monoclinic MgMnP4O12 (C2/c, no. 15), at 600 K by r²SCAN+U -> frequency ω at which the normalized cumulative κ_L reaches 50% 79 cm-1, frequency ω at which the normalized cumulative κ_L reaches 90% 1027 cm-1
orthorhombic Rb2BiMoO4(PO4) (Ibca, no. 73), at 300 K by DFT-r2SCAN -> frequency ω at which the normalized cumulative κ_L reaches 90% 784 cm-1
triclinic RbAu(SO4)2 (P-1, no. 2), at 300 K by DFT-r2SCAN -> frequency ω at which the normalized cumulative κ_L reaches 50% 64 cm-1
cubic Ca3Ge3Mo2O12 (Ia-3d, no. 230), at 600 K by r²SCAN+U -> frequency ω at which the normalized cumulative κ_L reaches 50% 58 cm-1, frequency ω at which the normalized cumulative κ_L reaches 90% 168 cm-1
cubic dipotassium dodecahydrododecaborate (K2B12H12) (Fm-3, no. 202), at 600 K by DFT-r2SCAN -> frequency ω at which the normalized cumulative κ_L reaches 50% 45 cm-1
cubic CsMn(CN)3 (Fm-3m, no. 225), at 600 K by DFT-r2SCAN -> frequency ω at which the normalized cumulative κ_L reaches 90% 345 cm-1
cubic tristrontium diphosphide (Sr3P2) (Ia-3, no. 206), at 600 K by r²SCAN+rVV10 -> frequency ω at which the normalized cumulative κ_L reaches 50% 28 cm-1
triclinic sodium pyrosulphate (Na2S2O7) (P-1, no. 2), at 300 K by DFT-r2SCAN -> frequency ω at which the normalized cumulative κ_L reaches 50% 64 cm-1
Sr4Zr3TiO12 (P-1), at 300 K by DFT-r2SCAN -> frequency ω at which the normalized cumulative κ_L reaches 50% 131 cm-1, frequency ω at which the normalized cumulative κ_L reaches 90% 345 cm-1
CoZr6Cl15 (Im-3m), at 600 K by DFT-r2SCAN -> frequency ω at which the normalized cumulative κ_L reaches 50% 28 cm-1, frequency ω at which the normalized cumulative κ_L reaches 90% 160 cm-1
hexagonal magnesium carbodiimide (MgCN2) (P6_3/mmc, no. 194), at 300 K by DFT-r2SCAN -> frequency ω at which the normalized cumulative κ_L reaches 50% 162 cm-1, frequency ω at which the normalized cumulative κ_L reaches 90% 280 cm-1
GeO2 (Ama2), at 300 K by DFT-r2SCAN -> frequency ω at which the normalized cumulative κ_L reaches 50% 60 cm-1, frequency ω at which the normalized cumulative κ_L reaches 90% 163 cm-1